Formula & Case & Method & Remark & Nuclear quadrupole coupling constant e²qQ/h of ⁶¹Ni [MHz] \\
\hline
diamond cubic Si & pair made of Ni at an interstitial site and a substitutional Ga atom, charge 0, spin 1/2, about Cs symmetry, nucleus: Ni with 5 Si at 2.31 to 2.36 Å and 1 Ga at 2.37 Å, part of the defect and with the most spin & DD-PBE0 on HSE06 geometries & not checked against measurements & -7.08 \\
cubic diamond (C) & substitutional Ni atom, charge -1, spin 3/2, about Td symmetry, nucleus: Ni with 4 C at 1.77 Å, part of the defect and with the most spin & DD-PBE0 on HSE06 geometries & not checked against measurements & 0.00 \\